Computed values

According to r2SCAN, Sn substituting for In (Sn_In) in Pd2InO4 (C2/c, #15) (sublattice concentration 1/4) has a lattice constant a of 7.969 Å, a lattice constant b of 9.939 Å, a lattice constant c of 5.638 Å, a mean distance from the doped site to its 8 nearest neighbours of 2.264 Å and a change in volume per atom of -0.507 %.
At the HSE06 level, Sn substituting for B in CuBS2 (I-42d) (1 in 8) (remark: doubtful: it includes the strain energy of another functional's geometry) shows a substitution energy of 2.6 eV.